DFT results

PBEsol gives Rb3BiF6 (R3) an incompressibility of 24 GPa. HSE06 gives NbV3Ni2 (Fmm2) an incompressibility of 207 GPa. HSE06 gives LaFeNiSi2 (I-4m2) an incompressibility of 128 GPa. PET-OMat-S (machine-learned potential) predicts that LaZnIn2 (P4/mmm) has an incompressibility of 48 GPa. SevenNet-l3i5 (machine-learned potential) gives Hf2WN (Immm) an incompressibility of 171 GPa. PBEsol gives YTi2Rh3 (P4/mmm) an incompressibility of 161 GPa. PET-OMat-S (machine-learned potential) gives Li2MgIr3Ni3Ga3 (Imm2) an incompressibility of 152 GPa. HSE06 predicts that HfIn2Zn (I-4m2) has an incompressibility of 87 GPa.